Calculated properties

Task: estimate the DFT-r2SCAN result for C on O's site next to a vacancy of O in α-Al2O3 (R-3c) (net spin 0 μB at charge 0 and 1 μB at charge -1) (remark: this method missed its lab check).
Answer: trap level Et − Ev (0/1−) 4.12 eV and trap depth Ec − Et (0/1−) 3.03 eV

Q: What does DFT-r2SCAN give for Mg incorporated on the Si sublattice (MgSi) in β-SiC (net spin 1 μB at charge -1 and 0 μB at charge -2) (remark: this method missed its lab check)?
A: The trap level Et − Ev (1−/2−) is 0.96 eV and the trap depth Ec − Et (1−/2−) is 0.77 eV.

Q: What does r2SCAN with HSE06 band edges give for As on Al's site in InAlP2 (P-4m2)?
A: The trap level Et − Ev (2+/1+) is 0.62 eV, the trap depth Ec − Et (2+/1+) is 1.64 eV, the trap level Et − Ev (1+/0) is 1.04 eV, the trap depth Ec − Et (1+/0) is 1.23 eV, the trap level Et − Ev (0/1−) is 2.06 eV and the trap depth Ec − Et (0/1−) is 0.20 eV.

Task: estimate the HISS result for C on O's site in hexagonal La2O3 (P-3m1) (net spin 1 μB at charge +3 and 2 μB at charge +2, in a metastable form at charge +2) (remark: one charge is never the lowest (negative U); this method missed its lab check).
Answer: trap level Et − Ev (3+/2+) 4.61 eV and trap depth Ec − Et (3+/2+) 1.29 eV

Q: What does dielectric-dependent range-separated hybrid r2SCAN give for the Cs adatom defect in free-standing monolayer MoS2 (2H phase) (remark: a shallow level, mostly set by the cell's size; depends on the cell's size; such values missed their lab check)?
A: The trap level Et − Ev (1+/0) is 2.06 eV, the trap depth Ec − Et (1+/0) is 0.69 eV and the ε(+1/0) vs. vacuum is -4.60 eV.

Task: estimate the DFT-r2SCAN result for Au on Ga's site in zinc-blende GaAs (F-43m) (net spin 3 μB at charge +1 and 2 μB at charge 0) (remark: the spin is unsure; one charge would lose its carrier to a band; this method missed its lab check).
Answer: trap level Et − Ev (1+/0) -0.11 eV and trap depth Ec − Et (1+/0) 1.07 eV

Q: What does DFT-HSE06 give for Ti incorporated on the B sublattice (TiB) in cubic BAs (F-43m) (in its lowest form at each charge) (remark: not checked against measurements)?
A: The trap level Et − Ev (1+/0) is 0.53 eV, the pressure dependence of the (+1/0) level above EV, d(ET − EV)/dP is 42 meV/GPa and the rate of change with pressure of EC − ET for the (+1/0) level is -48 meV/GPa.

Q: What does DFT-HSE06 give for Pb on Bi's site in rhombohedral Bi2Se3 (R-3m) (remark: spin-orbit coupling matters here, and is left out; a charge may not be stable; this method missed its lab check)?
A: The trap level Et − Ev (1+/1−) is 0.03 eV and the trap depth Ec − Et (1+/1−) is 0.80 eV.